Simulation summary

1. Si2CO2, Ga substituting for Si in a sheet, 1 in 8: GGA-PBEsol (remark: doubtful) total magnetization of the cell 0.229 μ_B, maximum atom-resolved spin moment 0.026 μ_B